* tetragonal ordered Ga0.5Al0.5Bi (P-4m2, #115), strained +1.5% in shear between [100] and [001]: SevenNet-0 (machine-learned potential) min. optical phonon freq. at Γ (imag. as negative) 47.14 cm⁻¹
* tetragonal ordered Hf0.5Zr0.5N (P4/mmm, #123): PET-OMat-S (machine-learned potential) arithmetic mean of the Voigt and Reuss shear moduli 131.7 GPa, E_VRH 335.4 GPa, elastic tensor component C11 413.2 GPa, elastic tensor component C12 208.8 GPa, elastic tensor component C13 118.7 GPa, elastic tensor component C33 503.5 GPa